First-principles data

SnC (space group P6_3mc), +1.6% uniaxial strain along [11-20] / r²SCAN / electron effective mass m*: 0.09 m_0